Calculated properties

Formula  Space group  Functional  Remark  Energy of mixing from IrSCl and IrOCl in the P3m1 structure [meV/atom]
Ir4S3OCl4  No. 156  DFT-LDA  doubtful: the cell and its end members may not have kept one structure  10.65